reaction of adsorbed MoCl₄ with adsorbed Al to give adsorbed MoCl₃ and adsorbed AlCl on Mo(321) pre-covered with 5.4 Al atoms per nm², 1.11 nm² cell | optB88-vdW//rev-vdW-DF2 (remark: the same calculation in rev-vdW-DF2 missed its lab check on clean surfaces' barriers; the clean surface was searched harder than the layer; only an estimate, as no saddle converged) | coverage-induced shift of the transition-state energy from its clean-surface value, both relative to the gas phase 1.96 eV
hydroxylated α-Al₂O₃(0001) termination with 15.3 μ-OH/nm², surface O atom (bonded to 2 Al, and to Hf of the adsorbate; level with the adsorbate-free surface's top heavy atom; one of 3 alike) beside the adsorbed product of the step O-H* + (O)2HfCl2* → (O)3HfCl* + HCl (earlier: HfCl4 binds at O-H and loses Cl as HCl, then the grafted group loses Cl as HCl to another O-H), coverage 0.73 per nm² | PBEsol ΔSCF on r²SCAN+rVV10 geometries (remark: its lab check passed, but had no case like this; the product may have lower forms) | O 1s binding energy shift relative to the substrate peak 0.16 eV
wurtzite AlN (P63mc), Sc on Al's site next to a vacancy of N, in its lowest form at each charge | HSE (remark: not checked against measurements) | lowest principal value of the elastic dipole tensor for q = -1, E_F = E_VBM (positive = expansive) 1.1 eV | P_2 (principal elastic dipole components ordered P_1 ≤ P_2 ≤ P_3, positive = expansive), q = -1, E_F = E_VBM 10.1 eV | P_max(q = -1, E_F = E_VBM), largest eigenvalue of the elastic dipole tensor (positive = expansion) 14.3 eV
OH-terminated α-cristobalite SiO₂(101) with 4.9 OH nm⁻² as single silanols, reaction O-H* + SiCl4 + pyridine → O-SiCl3* + pyridine·HCl (first ligand exchange), 1.63 nm² cell | HSE06-D3(BJ)//r²SCAN+rVV10 (remark: not checked against measurements) | E_coads of both molecules prior to reaction, negative for binding -1.47 eV | reaction energy from separated reactants to separated products -0.93 eV | ΔE from infinitely separated reactants to infinitely separated products for the best of the sites tested -1.12 eV | E(adsorbed products before desorption) − E(separated reactants) -2.24 eV | ΔE_des (gaseous product) 1.31 eV
substitutional Sn on an Ga site with added H near the amorphous HfO₂/amorphous InGaZnO₄ interface, 2.4 Å into the amorphous InGaZnO4 from interface 2 | HSE (remark: one site in one model; not checked against measurements) | H binding energy relative to interstitial H 5.8 Å into a-InGaZnO₄, positive if bound, E_F at the VBM of a-InGaZnO₄ -0.32 eV | binding energy of H relative to interstitial H at 5.8 Å into the amorphous InGaZnO₄, positive for bound, E_F at the a-InGaZnO₄ midgap -0.32 eV | binding energy relative to interstitial H 5.8 Å into amorphous InGaZnO₄, bound positive, Fermi level at the amorphous InGaZnO₄ conduction band edge -0.32 eV
beta-Ga₂O₃, substitutional C impurity at the O site next to a missing O atom, on the O site with 3 Ga neighbours at a mean 1.91 Å and the O site with 4 Ga neighbours at a mean 2.01 Å, net spin 1 μB at charge -1 and 0 μB at charge -2, in a metastable form at charge -2 | r²SCAN (remark: one charge is never the lowest (negative U); this method missed its lab check) | (-1/-2) CTL above the VBM 2.99 eV | (-1/-2) CTL below the CBM 0.03 eV
SiH₂I₂* scission to SiHI₂* + H* on Si-terminated PtSi (011) (axis convention b < a < c) precovered by 6.3 I nm⁻², 1.58 nm² cell | harmonic transition-state theory on optB88-vdW//rev-vdW-DF2 (remark: the same calculation in rev-vdW-DF2 missed its lab check on clean surfaces' barriers) | log10 of the reactive sticking probability at 300 °C, assuming no blocking by the layer -17.7
In-Zn-O in the amorphous phase (In:Zn at. ratio 2:1), O atom (neighbours In at 2.16 Å (which has 4 O), In at 2.18 Å (5 O), In at 2.21 Å (6 O), In at 2.21 Å (6 O); 2.53 Å from the defect) at an O vacancy holding one H (charge -1; as H on metal; the missing O was bonded to 3 In; nearest metals In at 1.7 Å, In at 2.3 Å, In at 2.5 Å, In at 3.0 Å and In at 3.0 Å) | LAK on r²SCAN geometries (remark: such values missed their lab check; a learned potential made the glass; the structure isn't a minimum in HSE06; it may ionize in a larger cell; metals trap two of the electrons, and in HSE06 such forms are almost never as stable as charge +1) | oxygen-17 quadrupolar coupling C_Q 1.59 MHz | asymmetry parameter η of the electric field gradient tensor 0.46